Within r²SCAN on r²SCAN+rVV10 geometries, a surface Hf atom (bonded to 6 O, and to Br of the adsorbate; 2.0 Å below the adsorbate-free surface's top heavy atom) beside reacted HBr (split into Br (on Hf) and H (on O)) on hydroxylated monoclinic HfO₂(1̄11) surface (2.3 terminal OH/nm², 2.3 bridging OH/nm²) (areal coverage of 0.76 per square nanometer) (remark: other products may be lower) is found to have a Bader charge of Hf (ground state) of 2.60 e and a Bader charge of Hf (with the core hole, counting its charge) of 2.71 e.